Simulation summary

TiIrSi (space group Pnma) by mBEEF (remark: doubtful: the average over energy may be far from the value at the Fermi level itself, and can even change the other way) → density of states within about 0.4 eV of the Fermi energy 0.619 states/eV per atom